First-principles data

ordered Mg0.25Zn0.75Se (P-43m), carbon dopant on a magnesium site, ordered phase of the alloy | DFT (r2SCAN) | shortest C–Se bond length, q = -1: 1.76 Å | displacement of C from the lattice site in charge state -1: 2.89 Å
rhombohedral Bi2Se3, carbon dopant on a bismuth site | DD-RSH-CAM | shortest C–Se bond length, q = +1: 1.85 Å | displacement of C from the lattice site in charge state +1: 1.22 Å
cristobalite-like GeSe2 (I-42d), carbon dopant on a selenium site | hybrid DFT (HSE06) | shortest C–Se bond length, q = +2: 1.78 Å | displacement of C from the lattice site in charge state +2: 1.20 Å | shortest C–Se bond length, q = +1: 1.87 Å | displacement of C from the lattice site in charge state +1: 1.07 Å